First-principles data

the gas-phase dissociative electron attachment e⁻ + InH3(C2H4) → InH2(C2H4) + H⁻ by ωB97M-V//ωB97X-D3(BJ) (remark: not checked against measurements) => thermochemical threshold energy at 0 K 2.27 eV
dissociative attachment process e + Ru(O)H → O⁻ + RuH in the gas phase by ωB97M-V//ωB97X-D3(BJ) (remark: not checked against measurements; unsure, as CCSD(T) disagrees) => thermochemical threshold energy at 0 K 3.24 eV